DFT results

- CuPt-ordered InGaSb2, (11-20) surface, 9.1 Å slab: PET-MAD-S 1.6 (machine-learned potential) specific surface energy 0.47 J/m^2
- TaWN2 in P-6m2, (11-20) surface, 4.4 Å film: PET-OMAD-S (machine-learned potential) specific surface energy 2.60 J/m^2
- CeAgSb2 in P4/nmm, (100) surface, 6.5 Å slab: PET-OMat-S (machine-learned potential) specific surface energy 0.81 J/m^2
- double perovskite barium yttrium tantalate in Fm-3m, (110) surface, 12.0 Å slab: r²SCAN (remark: doubtful: it includes the strain energy of another functional's geometry) specific surface energy 1.45 J/m^2
- KTiS2 in R-3m, (11-20) surface, 7.3 Å film: PBE specific surface energy 0.29 J/m^2
- CuFeOSe in P3m1, (11-20) surface, 3.5 Å film: PET-OMat-S (machine-learned potential) (remark: not the ground state) specific surface energy 0.38 J/m^2
- MgZn2SeTe2 in Imm2, (010) surface, 6.4 Å slab: CHGNet 0.3.0 (machine-learned potential) specific surface energy 0.19 J/m^2
- Al2MnCu in P4/mmm, (110) surface, 5.9 Å slab: r²SCAN (remark: doubtful: it includes the strain energy of another functional's geometry) specific surface energy 1.47 J/m^2
- LaNi2Ge2 in I4/mmm, (100) surface, 6.2 Å film: PBEsol specific surface energy 1.49 J/m^2
- KH2N in P4_2/ncm, (100) surface, 7.4 Å slab: PET-OMat-S+D3(BJ) (machine-learned potential) specific surface energy 0.22 J/m^2
- Ni3Zn2Ga in P4/mmm, (110) surface, 7.9 Å slab: PBE specific surface energy 1.40 J/m^2
- Mg3ZnO4 in P4/mmm, (110) surface, 6.3 Å slab: PBE+D3(BJ) (remark: doubtful: it includes the strain energy of another functional's geometry) specific surface energy 1.28 J/m^2
- SrMg2FeH8 in P-3m1, (10-10) surface, 11.7 Å slab: MS2 (remark: doubtful: it includes the strain energy of another functional's geometry) specific surface energy 0.53 J/m^2
- MnCo2 in P-3m1, (0001) surface, 5.9 Å slab: MEAM (force field) specific surface energy 1.79 J/m^2
- Hg2SeTe in P3m1, (11-20) surface, 9.1 Å slab: r²SCAN (remark: doubtful: it includes the strain energy of another functional's geometry) specific surface energy 0.11 J/m^2
- khatyrkite (Al2Cu), (100) surface, 9.1 Å slab: PET-OMAD-S (machine-learned potential) specific surface energy 1.47 J/m^2
- fcc gold, (111) surface, 7.2 Å slab: WC (remark: doubtful: it includes the strain energy of another functional's geometry) specific surface energy 1.02 J/m^2 [measured: Au (Fm-3m): mean surface energy = 1.35 J/m² (solid-vapor interface)]
- ditungsten carbide in Pbcn, (010) surface, 12.1 Å slab: PBE (remark: doubtful: it includes the strain energy of another functional's geometry) specific surface energy 3.13 J/m^2
- ScGaAl2N4 in P4mm, (110) surface, 8.6 Å film: PBE specific surface energy 0.86 J/m^2
- Pb2SSe in P4/nmm, (100) surface, 4.3 Å slab: PBEsol specific surface energy 0.26 J/m^2
- HfWN2 in P-6m2, (11-20) surface, 8.8 Å film: r²SCAN (remark: doubtful: it includes the strain energy of another functional's geometry) specific surface energy 2.65 J/m^2
- zinc-blende InSb in F-43m, (110) surface, 4.7 Å film: PBE specific surface energy 0.29 J/m^2
- Be2GaTi3 in P-3m1, (10-10) surface, 11.0 Å film: PBE (remark: doubtful: it includes the strain energy of another functional's geometry) specific surface energy 2.07 J/m^2
- zirconia in Pca2_1, (100) surface, 13.1 Å slab: SevenNet-l3i5+D3(BJ) (machine-learned potential) specific surface energy 1.54 J/m^2 [measured: ZrO2 (monoclinic, P21/c): mean surface energy = 1.9 J/m² (surface enthalpy, derived from experimental data)]